{"formula": "elementary step IrCl(CO)₃* → Ir(CO)₃* + Cl* on C₂H₅-covered Ir(111) with 3.9 preadsorbed C₂H₅ per nm²", "case": "periodic surface cell of 1.03 square nanometres", "xc": "RPBE//rev-vdW-DF2", "remark": "the saddle has no imaginary mode on a rigid slab", "energy of the activated complex relative to the reactant in the gas phase [eV]": 0.35, "change in apparent activation energy relative to the clean surface, both measured from the gas phase [eV]": 1.79}
{"formula": "surface reaction NH₃* → NH₂* + H* over Mo(110) in the presence of 2.3 adsorbed acac groups per nm²", "case": "1.75 nm² cell, acac: acetylacetonate", "xc": "rev-vdW-DF2", "remark": "this method missed its lab check on clean surfaces' barriers; the layer has a lower arrangement that the search missed; any barrier to entering the layer is left out", "energy of the activated complex relative to the reactant in the gas phase [eV]": -0.25}
{"formula": "elementary step CH₃OH* → CH₃O* + H* on CH₂CHCHCH₂-covered Ru(0001) with 2.0 preadsorbed CH₂CHCHCH₂ per nm²", "case": "periodic surface cell of 1.02 square nanometres", "xc": "rev-vdW-DF2", "remark": "this method missed its lab check on clean surfaces' barriers; any barrier to entering the layer is left out", "energy of the activated complex relative to the reactant in the gas phase [eV]": -0.04}
{"formula": "reaction Rh(acac)(cod)* → Rh(CH3C(O)CHC(CH2)O)(cod)* + H* on Rh(211) precovered with 5.6 Al per nm²", "case": "1.78 nm² cell, acac: acetylacetonate, cod: 1,5-cyclooctadiene", "xc": "optB88-vdW//rev-vdW-DF2", "remark": "the same calculation in rev-vdW-DF2 missed its lab check on clean surfaces' barriers", "energy of the activated complex relative to the reactant in the gas phase [eV]": -2.76}